First-principles data

## C$_{3}$Nb$_{4}$Ta$_{2}$ in P$\bar{3}$m1
r²SCAN+SOC results
mean density of states in a window of roughly ±0.2 eV centred on E$_{F}$: 0.234 states/eV per atom

## CsHK$_{2}$Te in P4/mmm
r²SCAN0+SOC results
calculated energy gap: 3.67 eV

## Ca$_{2}$Se$_{5}$W in C2
r2SCAN meta-GGA results
remark: doubtful
average ε$_{∞}$: 7.730
static refractive index n(0) averaged over directions: 2.780

## Sr2PbS3 in P-3m1
PET-OMat-S (machine-learned potential) results
bulk modulus B: 49 GPa

## CuS$_{2}$Y in P2/m
DFT (PBEsol) results
CBM effective mass: 0.35 m_0

## Sr2BeN2 in I4/mmm
DFT-LDA results
remark: without LO-TO splitting
ω$_{max}$(Γ): 1227 cm-1

## Na2BeGeSe3S in P1, +1.5% biaxial strain in the (001) plane
DFT (PBEsol) results
E$_{strained}$ − E$_{unstrained}$: 2.278 meV per atom
average in-plane stress (tensile positive): 1.061 GPa

## Ag$_{2}$AuZn in I4/mmm
rev-vdW-DF2 results
mean density of states in a window of roughly ±0.2 eV centred on E$_{F}$: 0.274 states/eV per atom
⟨v$_{F}$⟩: 12.84 10⁵ m/s

## Be2Zn3CdSe2S2Te2 in P1
DFT (PBEsol) results
formation energy: -0.59 eV per atom

## ordered Ta$_{0.5}$Nb$_{0.5}$OBr$_{2}$I in Cm, +1.6% axial strain in the [001] direction
HSEsol results
calculated lowest direct bandgap: 1.785 eV

## GaNb$_{2}$P in R$\bar{3}$m
r²SCAN+SOC results
mean density of states in a window of roughly ±0.2 eV centred on E$_{F}$: 0.563 states/eV per atom
⟨v$_{F}$⟩: 4.308 10⁵ m/s

## ordered Sn$_{2.5}$Ge$_{0.5}$Si$_{2}$C in Cm, biaxially strained by +1% in the (001) plane
DFT (PBEsol) results
E$_{strained}$ − E$_{unstrained}$: 2.361 meV per atom
average in-plane stress (tensile positive): 1.734 GPa

## FeW$_{5}$ in P4/mmm
DFT (PBEsol) results
volume: 14.9 Å³/atom

## CdGeIn$_{2}$Sr in I4mm
r2SCAN meta-GGA results
ρλ along the c-axis: 43.12 10⁻¹⁶ Ω m²

## Zr2Co2BiSb in P-4m2, 1 + 1 superlattice
DFT (PBEsol) results
remark: doubtful
CBM effective mass: 1.61 m_0

## As$_{2}$Cs$_{2}$Ga$_{2}$O in C2/m, shear strain of +4.5% between the [100] and [010] directions
DFT (PBEsol) results
calculated lowest direct bandgap: 1.048 eV

## FTi in R$\bar{3}$m, under 3 GPa pressure
r²SCAN+D3(BJ)-ATM results
mean density of states in a window of roughly ±0.2 eV centred on E$_{F}$: 0.316 states/eV per atom
⟨v$_{F}$⟩: 1.631 10⁵ m/s

## Ti6Al2C in P4/mmm, on the lattice of Ti6Ga2C
HSE06 hybrid DFT results
mean density of states in a window of roughly ±0.2 eV centred on E$_{F}$: 0.609 states/eV per atom

## GeO$_{2}$Sr in Pmmn
MACE-MPA-0 (machine-learned potential) results
remark: doubtful: it relaxed to a cell whose proportions differ from the given one's by over 8%
volume: 21.4 Å³/atom

## Cs3KRb2Au3Br3 in Cm
HSE06 hybrid DFT results
calculated energy gap: 3.42 eV

## PbPdPt in C2/m
DFT-LDA results
mean density of states in a window of roughly ±0.2 eV centred on E$_{F}$: 0.373 states/eV per atom

## GeLi$_{2}$PbS$_{4}$ in I$\bar{4}$2m, -2.4% axial strain in the [001] direction
DFT-LDA results
volume: 19.6 Å³/atom

## BaO$_{3}$Sb in R$\bar{3}$
DFT-LDA results
CBM effective mass: 0.28 m_0

## SnHg6S3Te4 in Cm
PET-MAD-S 1.6 (machine-learned potential) results
formation energy: -0.15 eV per atom